formula	space group	case	theory	result
Au4Cu(10-11) surface	R-3m	7.6 Å thick	DFT-r2SCAN	E_vac − E_F 5.07 eV
ordered Hf0.5Ti0.5O2(100) surface	Pmn2_1	5.9 Å thick	DFT-PBEsol	electron affinity 3.54 eV